First-principles data

crystal; space group; functional; surface energy per unit area [J/m²]
NiCo3Ta2(11-26); R-3m; r²SCAN; 2.93